Simulation summary

- amorphous In-Ga-Zn oxide (In:Ga:Zn = 4:1:1), O atom (bonded to 2 In and 1 Ga; 3.93 Å from the defect) at interstitial H (charge -1; as a hydroxyl; nearest metals Ga at 2.5 Å, Ga at 2.5 Å, In at 2.6 Å, In at 2.7 Å and In at 2.8 Å): r2SCAN (remark: not checked against measurements; a learned potential made the glass; the structure isn't a minimum in HSE06; metals trap two of the electrons, and in HSE06 such forms are almost never as stable as charge +1; without the cell's charged background, about 0.2 eV higher per unit of positive charge; with the core hole its sign may differ) initial-state O 1s binding-energy shift (relative to its element's mean in the defect-free film) 0.00 eV, initial-state O 1s binding-energy shift (relative to the same atom without the defect) 0.33 eV
- α-quartz SiO2(10-10) with 7.6 vicinal silanols per nm², etch step (*O)2Si(OH)2 + H2O(g) + H2O(g) → (*O)Si(OH)3 + *OH + H2O(g) (H2O breaking the Si-O back bond, with a second H2O as the proton's relay; once the site has reacted with 1 H2O), 1.31 nm² cell: transition-state theory on HSE06-D3(BJ)//r²SCAN+rVV10 with a ωB97M-V cluster correction (remark: r2SCAN+rVV10 missed its lab check on barriers; a higher saddle may lie on the way) log10 of the rate constant of crossing the barrier in s⁻¹ (from the adsorbed state, 25 °C) -19.2, log10 of the rate constant of crossing the barrier in s⁻¹ (from the adsorbed state, 250 °C) -6.3, log10 of the rate constant of crossing the barrier in s⁻¹ (from the adsorbed state, 600 °C) 0.5
- NiSi2 (Fm-3m, no. 225), substitutional Pd impurity at the Ni site, element-rich limits at μ_i = μ_i(pure element) or where a vacancy formation energy reaches zero, other compounds neglected: r2SCAN (remark: not checked against measurements) solution energy (Ni-rich, Pd from bulk Pd) 0.15 eV, solution energy (Si-rich, Pd from bulk Pd) -0.19 eV
- h-BN (P6_3/mmc, no. 194), substitutional O impurity at the N site neighboring a substitutional O impurity at the N site, at the measured lattice, charge +1, spin 1/2, about Cs symmetry, nucleus: N with 3 B at 1.45 Å, 3.9 Å from the atom with the most spin, mean of 2 alike: HSE06 principal ¹⁴N hyperfine value (smallest in size) 0.44 MHz, principal ¹⁴N hyperfine value (middle in size) 0.45 MHz, principal ¹⁴N hyperfine value (largest in size) 0.94 MHz, core-polarization part of the isotropic ¹⁴N hyperfine coupling -0.03 MHz
- ferroelectric Pca2_1 HfO2(001) film sandwiched between W(110) electrodes under short-circuit conditions, 8 cation planes thick, bcc W strained to fit the film, abrupt single-domain model, polarization counted from cubic fluorite, with 1/2 N added for each outermost cation at its top interface: TASK on r²SCAN+rVV10 geometries (remark: not checked against measurements) difference between the polarities in the two interfaces' mean electron barrier (polarized up minus down) -0.32 eV
- amorphous 3:1:1 indium-gallium-zinc oxide, O atom (neighbours In at 2.11 Å (which has 5 O), In at 2.13 Å (6 O), In at 2.24 Å (5 O), In at 2.45 Å (7 O); 2.63 Å from the defect) at interstitial H (charge -1; as H on metal; nearest metals Zn at 1.6 Å, In at 2.0 Å, In at 2.7 Å, Ga at 3.1 Å and In at 3.4 Å): r2SCAN (remark: such values missed their lab check; a learned potential made the glass; usually not the lowest form at this charge) quadrupole coupling C_Q of ¹⁷O 2.97 MHz, field-gradient asymmetry η 0.70
- gas-phase ligand-exchange TS for TiF4 + TiCl4 → TiClF3 + TiCl3F, elementary reaction 1 of 2 in the spin-singlet route: ωB97X-D3(BJ) Ti-F distance (bond that the reaction forms) 2.82 Å, Ti-F Mayer bond order (bond that the reaction forms) 0.06
- amorphous In-Ga-Zn oxide (In:Ga:Zn = 3:2:1), O atom (bonded to 2 In and 1 Ga; 2.99 Å from the defect) at an O vacancy holding one H (charge -1; as H on metal; the missing O was bonded to 2 In, 1 Ga and 1 Zn; nearest metals Zn at 1.8 Å, Ga at 2.0 Å, In at 2.2 Å, In at 2.6 Å and In at 3.3 Å): HSE06 on r²SCAN geometries (remark: such values missed their lab check; a learned potential made the glass; it may ionize in a larger cell; metals trap two of the electrons, and in HSE06 such forms are almost never as stable as charge +1; includes a lasting rearrangement of the glass) quadrupole coupling C_Q of ¹⁷O 4.97 MHz
- bare Ru(0001), C atom (bonded to 3 H and C; C-C 1.51 Å) of intact adsorbed (3-aminopropyl)triethoxysilane, coverage 0.63 per nm²: RPBE ΔSCF on r²SCAN+rVV10 geometries (remark: not checked against measurements; a charge-transfer final state, so the main line may lie higher) core-level C 1s binding-energy shift (relative to C bonded to 3 H and C in gaseous APTES, after adding the adsorbate-free surface's work function) 1.03 eV
- hexagonal La2O3 (P-3m1), Ge on La's site next to Ge on La's site, charge +1, spin 1/2, about C1 symmetry, nucleus: La with 7 O at 2.34 to 2.76 Å, 3.44 Å from the atom with the most spin, mean of 2 alike: PBEsol on HSE06 geometries (remark: this charge is never the stable one; the isotropic part lacks core polarization) isotropic ¹³⁹La hyperfine coupling a 22.6 MHz, axial ¹³⁹La hyperfine coupling b (A∥ = a + 2b) 2.43 MHz
- rock salt Zn0.67Mg0.33O with Ce on 4.17% of the cation sites and compensating vacancies on 4.17% of the cation sites, stress-free, one quasi-random Zn28Mg16Ce2O48 cell: r2SCAN (remark: not checked against measurements) lattice constant a 4.289 Å
- (110)-oriented tungsten with 28.3 × 10¹⁴ hydrogen atoms/cm² added to its bare surface, recoil ejection of WH from the surface, WH kicked collectively along the outward normal, 10 W–W + 4 W–H bonds to the surface, W depth 1.73 Å below the top atom, cell area 0.85 nm², 0 K: r²SCAN+rVV10 on r²SCAN geometries (remark: the same calculation in r2SCAN missed its lab check on differences between elements' cohesive energies) frozen-atom removal energy (to take neutral WH far away with every atom frozen) 10.58 eV